{"formula": "low-density a-InGaZnO4 model with ρ = 4.75 g·cm⁻³", "case": "O atom (neighbours In at 2.08 Å (which has 5 O), In at 2.16 Å (6 O), In at 2.17 Å (5 O)), quenched, defect-free, sample ID 5, 1 eV broadening applied, energy calibrant: measured ZnO peak", "xc": "r2SCAN with a full core hole", "remark": "such values missed their lab check; a learned potential made the glass", "onset of the O K-edge absorption (where the cross-section reaches 0.25 Mb) [eV]": 530.55, "centroid of the O K-edge absorption (over 528 to 548 eV) [eV]": 538.20, "peak energy of the O K-edge absorption (1st of 3 peaks) [eV]": 532.0, "peak energy of the O K-edge absorption (2nd of 3 peaks) [eV]": 536.4, "peak energy of the O K-edge absorption (3rd of 3 peaks) [eV]": 539.2}
{"formula": "amorphous In-Ga-O with In:Ga = 1:1", "case": "O atom (neighbours Ga at 1.99 Å (which has 5 O), In at 2.15 Å (5 O), In at 2.18 Å (6 O), In at 2.45 Å (5 O); 2.8 Å from the defect) at an O vacancy (charge +2; the missing O was bonded to 3 In; nearest metals In at 2.7 Å, In at 2.7 Å, Ga at 2.8 Å, In at 2.9 Å and In at 3.2 Å), smeared by 1 eV, energy axis anchored to the peak position measured for ZnO", "xc": "r2SCAN with a full core hole", "remark": "such values missed their lab check; a learned potential made the glass", "onset of the O K-edge absorption (where the cross-section reaches 0.25 Mb) [eV]": 531.61, "centroid of the O K-edge absorption (over 528 to 548 eV) [eV]": 538.44, "peak energy of the O K-edge absorption (1st of 3 peaks) [eV]": 533.5, "peak energy of the O K-edge absorption (2nd of 3 peaks) [eV]": 538.7, "peak energy of the O K-edge absorption (3rd of 3 peaks) [eV]": 541.7}
{"formula": "amorphous In2O3", "case": "random O atom, defect-free", "xc": "LAK with a full core hole on r2SCAN geometries", "remark": "such values missed their lab check; a learned potential made the glass", "onset of the O K-edge absorption (where the cross-section reaches 0.25 Mb, with 1 eV broadening, calibrated to ZnO's measured peak, mean over 56 sites) [eV]": 531.50, "onset of the O K-edge absorption (where the cross-section reaches 0.25 Mb, with 1 eV broadening, calibrated to ZnO's measured peak, lowest of 56 sites) [eV]": 530.96, "onset of the O K-edge absorption (where the cross-section reaches 0.25 Mb, with 1 eV broadening, calibrated to ZnO's measured peak, highest of 56 sites) [eV]": 532.16, "scatter (1σ) of the onset of the O K-edge absorption (over 56 sites) [eV]": 0.30, "onset of the O K-edge absorption (where the cross-section reaches 0.25 Mb, with 1 eV broadening, calibrated to ZnO's measured peak, mean over the 19 sites where it's bonded to 3 In) [eV]": 531.26, "onset of the O K-edge absorption (where the cross-section reaches 0.25 Mb, with 1 eV broadening, calibrated to ZnO's measured peak, mean over the 37 sites where it's bonded to 4 In) [eV]": 531.62}
{"formula": "amorphous In-Zn-O with In:Zn = 1:5", "case": "random O atom, in the absence of defects", "xc": "LAK with a full core hole on r2SCAN geometries", "remark": "such values missed their lab check; a learned potential made the glass", "onset of the O K-edge absorption (where the cross-section reaches 0.25 Mb, with 1 eV broadening, calibrated to ZnO's measured peak, mean over the 20 sites where it's bonded to 1 In and 3 Zn) [eV]": 531.75, "onset of the O K-edge absorption (where the cross-section reaches 0.25 Mb, with 1 eV broadening, calibrated to ZnO's measured peak, mean over the 16 sites where it's bonded to 4 Zn) [eV]": 531.96, "centroid of the O K-edge absorption (over 528 to 548 eV, with 1 eV broadening, calibrated to ZnO's measured peak, mean over 48 sites) [eV]": 538.53, "centroid of the O K-edge absorption (over 528 to 548 eV, with 1 eV broadening, calibrated to ZnO's measured peak, lowest of 48 sites) [eV]": 538.06, "centroid of the O K-edge absorption (over 528 to 548 eV, with 1 eV broadening, calibrated to ZnO's measured peak, highest of 48 sites) [eV]": 538.93, "scatter (1σ) of the centroid of the O K-edge absorption (over 48 sites) [eV]": 0.20}
{"formula": "amorphous Ga-Zn-O with Ga:Zn = 2:1", "case": "O atom (neighbours Ga at 1.81 Å (which has 4 O), Zn at 1.93 Å (4 O), Zn at 1.95 Å (4 O)), quenched, defect-free, sample ID 7, 1 eV broadening applied, energy calibrant: measured ZnO peak", "xc": "r2SCAN with a full core hole", "remark": "such values missed their lab check; a learned potential made the glass", "onset of the O K-edge absorption (where the cross-section reaches 0.25 Mb) [eV]": 531.87, "centroid of the O K-edge absorption (over 528 to 548 eV) [eV]": 538.78, "peak energy of the O K-edge absorption (1st of 2 peaks) [eV]": 536.2, "peak energy of the O K-edge absorption (2nd of 2 peaks) [eV]": 544.6}
{"formula": "amorphous In-Zn-O with In:Zn = 2:1", "case": "mean spectrum of 8 random O atoms, quenched, defect-free, sample ID 7, 1 eV broadening applied, energy calibrant: measured ZnO peak", "xc": "r2SCAN with a full core hole", "remark": "such values missed their lab check; a learned potential made the glass", "onset of the O K-edge absorption (where the cross-section reaches 0.25 Mb) [eV]": 531.49, "centroid of the O K-edge absorption (over 528 to 548 eV) [eV]": 538.28, "peak energy of the O K-edge absorption (1st of 2 peaks) [eV]": 533.4, "peak energy of the O K-edge absorption (2nd of 2 peaks) [eV]": 536.7}
{"formula": "a-Ga2O3", "case": "O atom (neighbours Ga at 1.81 Å (which has 4 O), Ga at 1.86 Å (5 O), Ga at 2.08 Å (4 O); 2.18 Å from the defect) at an O vacancy (charge 0; the missing O was bonded to 3 Ga; nearest metals Ga at 1.4 Å, Ga at 1.7 Å, Ga at 2.3 Å, Ga at 3.0 Å and Ga at 3.6 Å), smeared by 1 eV, energy axis anchored to the peak position measured for ZnO", "xc": "LAK with a full core hole on r2SCAN geometries", "remark": "such values missed their lab check; a learned potential made the glass", "onset of the O K-edge absorption (where the cross-section reaches 0.25 Mb) [eV]": 531.92, "centroid of the O K-edge absorption (over 528 to 548 eV) [eV]": 538.81, "peak energy of the O K-edge absorption (1st of 3 peaks) [eV]": 535.2, "peak energy of the O K-edge absorption (2nd of 3 peaks) [eV]": 538.7, "peak energy of the O K-edge absorption (3rd of 3 peaks) [eV]": 545.6}
{"formula": "amorphous Ga-Zn-O with Ga:Zn = 1:2", "case": "O atom (neighbours Ga at 1.84 Å (which has 4 O), Zn at 1.88 Å (4 O), Zn at 1.90 Å (4 O)), quenched, defect-free, sample ID 5, 1 eV broadening applied, energy calibrant: measured ZnO peak", "xc": "LAK with a full core hole on r2SCAN geometries", "remark": "such values missed their lab check; a learned potential made the glass", "onset of the O K-edge absorption (where the cross-section reaches 0.25 Mb) [eV]": 532.10, "centroid of the O K-edge absorption (over 528 to 548 eV) [eV]": 538.49, "peak energy of the O K-edge absorption (1st of 4 peaks) [eV]": 534.2, "peak energy of the O K-edge absorption (2nd of 4 peaks) [eV]": 536.9, "peak energy of the O K-edge absorption (3rd of 4 peaks) [eV]": 539.7, "peak energy of the O K-edge absorption (4th of 4 peaks) [eV]": 546.0}
{"formula": "amorphous In-Ga-Zn oxide (In:Ga:Zn = 2:3:1)", "case": "O atom (neighbours Ga at 1.81 Å (which has 4 O), Ga at 1.87 Å (4 O), Zn at 1.92 Å (4 O); 2.65 Å from the defect) at an O vacancy (charge 0; the missing O was bonded to 1 In, 2 Ga and 1 Zn; nearest metals In at 1.6 Å, Ga at 1.7 Å, Ga at 2.3 Å, Zn at 2.8 Å and Ga at 3.4 Å), 1 eV broadening, energy scale calibrated to ZnO's measured peak", "xc": "r2SCAN with a full core hole", "remark": "such values missed their lab check; a learned potential made the glass", "onset of the O K-edge absorption (where the cross-section reaches 0.25 Mb) [eV]": 532.45, "centroid of the O K-edge absorption (over 528 to 548 eV) [eV]": 538.82, "peak energy of the O K-edge absorption (1st of 3 peaks) [eV]": 534.7, "peak energy of the O K-edge absorption (2nd of 3 peaks) [eV]": 536.6, "peak energy of the O K-edge absorption (3rd of 3 peaks) [eV]": 545.1}
{"formula": "amorphous Ga-Zn-O with Ga:Zn = 1:1", "case": "O atom (neighbours Ga at 1.83 Å (which has 5 O), Zn at 1.96 Å (4 O), Zn at 1.98 Å (4 O)), quenched, defect-free, sample ID 3, 1 eV broadening applied, energy calibrant: measured ZnO peak", "xc": "r2SCAN with half a core hole", "remark": "such values missed their lab check; a learned potential made the glass", "onset of the O K-edge absorption (where the cross-section reaches 0.25 Mb) [eV]": 531.98, "centroid of the O K-edge absorption (over 528 to 548 eV) [eV]": 538.98, "peak energy of the O K-edge absorption (1st of 2 peaks) [eV]": 537.3, "peak energy of the O K-edge absorption (2nd of 2 peaks) [eV]": 538.9}
{"formula": "a-InGaZnO (In:Ga:Zn = 3:2:1)", "case": "O atom (neighbours Zn at 1.96 Å (which has 4 O), In at 1.99 Å (4 O), In at 2.07 Å (5 O)), quenched, defect-free, sample ID 2, 1 eV broadening applied, energy calibrant: measured ZnO peak", "xc": "LAK with a full core hole on r2SCAN geometries", "remark": "such values missed their lab check; a learned potential made the glass", "onset of the O K-edge absorption (where the cross-section reaches 0.25 Mb) [eV]": 530.88, "centroid of the O K-edge absorption (over 528 to 548 eV) [eV]": 538.22, "peak energy of the O K-edge absorption (1st of 4 peaks) [eV]": 532.6, "peak energy of the O K-edge absorption (2nd of 4 peaks) [eV]": 535.1, "peak energy of the O K-edge absorption (3rd of 4 peaks) [eV]": 536.8, "peak energy of the O K-edge absorption (4th of 4 peaks) [eV]": 542.7}
{"formula": "a-InGaZnO (In:Ga:Zn = 1:3:2)", "case": "O atom (neighbours Ga at 1.93 Å (which has 4 O), Zn at 2.01 Å (4 O), In at 2.18 Å (6 O), In at 2.20 Å (6 O)), quenched, defect-free, sample ID 8, 1 eV broadening applied, energy calibrant: measured ZnO peak", "xc": "r2SCAN with half a core hole", "remark": "such values missed their lab check; a learned potential made the glass", "onset of the O K-edge absorption (where the cross-section reaches 0.25 Mb) [eV]": 532.32, "centroid of the O K-edge absorption (over 528 to 548 eV) [eV]": 538.84, "peak energy of the O K-edge absorption (1st of 3 peaks) [eV]": 534.4, "peak energy of the O K-edge absorption (2nd of 3 peaks) [eV]": 536.4, "peak energy of the O K-edge absorption (3rd of 3 peaks) [eV]": 538.5}